P-substituted SiGe (F-43m, 3.7% P occupancy on the Si site, 8.7×10²⁰ cm⁻³), ordered alloy, periodically repeated neutral dopants, lattice constants fixed at the undoped r2SCAN values by r2SCAN meta-GGA (remark: not checked against measurements) -> shift of the Fermi level relative to the conduction band edge due to spin-orbit coupling (rigid-band undoped host, same electron count) 0.000 eV
Ge (Fd-3m) with Ga on 0.463% of the Ge sites (2.0×10²⁰ cm⁻³), periodic array of neutral dopants, at the undoped r2SCAN lattice, conduction band edge taken at L by r2SCAN meta-GGA (remark: not checked against measurements) -> spin-orbit-induced change in the band-filling energy E$_v$ − E$_F$ of the undoped host at equivalent rigid-band hole doping 0.084 eV
Cd-substituted InP (F-43m, 3.7% Cd occupancy on the In site, 7.3×10²⁰ cm⁻³), neutral dopants in a periodic supercell, undoped r2SCAN+rVV10 lattice parameters by r2SCAN meta-GGA (remark: not checked against measurements) -> spin-orbit-induced change in the band-filling energy E$_v$ − E$_F$ of the undoped host at equivalent rigid-band hole doping 0.027 eV
P63mc phase of ZnO incorporating 2.6×10²¹ Hf atoms per cm³ in place of 6.25% of its Zn atoms, periodic arrangement of neutral dopant atoms, cell size and shape as in the undoped r2SCAN bulk by r2SCAN meta-GGA (remark: not checked against measurements) -> shift of the Fermi level relative to the conduction band edge due to spin-orbit coupling (rigid-band undoped host, same electron count) 0.001 eV
3C-SiC (space group F-43m) with 0.926% of the C atoms replaced by Bi (4.5×10²⁰ cm⁻³), periodic arrangement of neutral dopant atoms, cell size and shape as in the undoped r2SCAN bulk by r2SCAN meta-GGA (remark: not checked against measurements) -> shift of the Fermi level relative to the conduction band edge due to spin-orbit coupling (rigid-band undoped host, same electron count) -0.001 eV
Si3Ge (P-4m2) with Ga on 2.08% of the Si sites (7.5×10²⁰ cm⁻³), ordered alloy, periodic array of neutral dopants, site beside 2 Si and 2 Ge, at the undoped r2SCAN lattice, site symmetry mm2 by r2SCAN meta-GGA (remark: not checked against measurements; another form is close in energy, and other methods may prefer it) -> spin-orbit-induced change in the band-filling energy E$_v$ − E$_F$ of the undoped host at equivalent rigid-band hole doping 0.036 eV
GaAs (F-43m) with Te on 6.25% of the As sites (1.4×10²¹ cm⁻³), periodic array of neutral dopants, at the undoped r2SCAN lattice by r2SCAN meta-GGA (remark: not checked against measurements) -> shift of the Fermi level relative to the conduction band edge due to spin-orbit coupling (rigid-band undoped host, same electron count) -0.001 eV
Be-substituted InP (F-43m, 3.7% Be occupancy on the In site, 7.3×10²⁰ cm⁻³), neutral dopants in a periodic supercell, undoped r2SCAN+rVV10 lattice parameters by r2SCAN meta-GGA (remark: not checked against measurements) -> spin-orbit-induced change in the band-filling energy E$_v$ − E$_F$ of the undoped host at equivalent rigid-band hole doping 0.027 eV
As-doped Si$_3$Ge (P-4m2, 2.08% of Ge sites substituted, 2.5×10²⁰ cm⁻³), ordered alloy, periodically repeated neutral dopants, lattice constants fixed at the undoped r2SCAN values by r2SCAN meta-GGA (remark: not checked against measurements) -> shift of the Fermi level relative to the conduction band edge due to spin-orbit coupling (rigid-band undoped host, same electron count) 0.000 eV
GaAs (F-43m) with Zn on 6.25% of the Ga sites (1.4×10²¹ cm⁻³), periodic array of neutral dopants, at the undoped r2SCAN lattice by r2SCAN meta-GGA (remark: not checked against measurements) -> spin-orbit-induced change in the band-filling energy E$_v$ − E$_F$ of the undoped host at equivalent rigid-band hole doping 0.102 eV
ZnO (P63mc) with Zr on 2.78% of the Zn sites (1.2×10²¹ cm⁻³), periodic array of neutral dopants, at the undoped r2SCAN lattice by r2SCAN meta-GGA (remark: not checked against measurements) -> shift of the Fermi level relative to the conduction band edge due to spin-orbit coupling (rigid-band undoped host, same electron count) 0.000 eV
2H-stacked WSe$_2$ (P63/mmc) in which vanadium substitutes for 2% of the tungsten atoms (impurity density 3.2×10²⁰ cm⁻³), undoped r2SCAN+rVV10 cell shape and volume, layered bulk with periodically placed neutral dopants by r2SCAN on r2SCAN+rVV10 geometries (remark: not checked against measurements) -> spin-orbit-induced change in the band-filling energy E$_v$ − E$_F$ of the undoped host at equivalent rigid-band hole doping -0.033 eV
Mg-substituted GaAs (F-43m, 1.56% Mg occupancy on the Ga site, 3.4×10²⁰ cm⁻³), periodic arrangement of neutral dopant atoms, cell size and shape as in the undoped r2SCAN bulk by r2SCAN meta-GGA (remark: not checked against measurements) -> spin-orbit-induced change in the band-filling energy E$_v$ − E$_F$ of the undoped host at equivalent rigid-band hole doping 0.086 eV
Bi-substituted SiGe (F-43m, 0.926% Bi occupancy on the Si site, 2.2×10²⁰ cm⁻³), ordered alloy, periodically repeated neutral dopants, lattice constants fixed at the undoped r2SCAN values by r2SCAN meta-GGA (remark: not checked against measurements) -> shift of the Fermi level relative to the conduction band edge due to spin-orbit coupling (rigid-band undoped host, same electron count) 0.001 eV
Si-substituted InAs (F-43m, 3.12% Si occupancy on the In site, 5.6×10²⁰ cm⁻³), neutral dopants in a periodic supercell, undoped r2SCAN+rVV10 lattice parameters by r2SCAN meta-GGA (remark: not checked against measurements) -> shift of the Fermi level relative to the conduction band edge due to spin-orbit coupling (rigid-band undoped host, same electron count) -0.003 eV
Ga-substituted SiGe (F-43m, 3.12% Ga occupancy on the Si site, 7.3×10²⁰ cm⁻³), ordered alloy, periodically repeated neutral dopants, lattice constants fixed at the undoped r2SCAN values by r2SCAN meta-GGA (remark: not checked against measurements) -> spin-orbit-induced change in the band-filling energy E$_v$ − E$_F$ of the undoped host at equivalent rigid-band hole doping 0.055 eV
monoclinic β-Ga$_2$O$_3$ (C2/m) with 4.17% of the Ga atoms replaced by Nb (1.6×10²¹ cm⁻³), periodic array of neutral dopants, site beside 6 O, at the undoped r2SCAN lattice, site symmetry m by r2SCAN meta-GGA (remark: not checked against measurements; dopant states pin the Fermi level, so the carrier count is an estimate) -> shift of the Fermi level relative to the conduction band edge due to spin-orbit coupling (rigid-band undoped host, same electron count) 0.000 eV
2H-stacked MoSe$_2$ (P63/mmc) in which arsenic substitutes for 1% of the selenium atoms (impurity density 3.2×10²⁰ cm⁻³), undoped r2SCAN+rVV10 cell shape and volume, layered bulk with periodically placed neutral dopants by r2SCAN on r2SCAN+rVV10 geometries (remark: not checked against measurements) -> spin-orbit-induced change in the band-filling energy E$_v$ − E$_F$ of the undoped host at equivalent rigid-band hole doping 0.001 eV